| Compound | Symmetry | Functional | Average volume per atom [Å^3/atom] |
|---|---|---|---|
| tetragonal Sn7Be8GeAs16 | #82 | HSE06 hybrid DFT | 21.8 |
| Mn2Co3Si | P63/mmc | r2SCAN meta-GGA | 12.2 |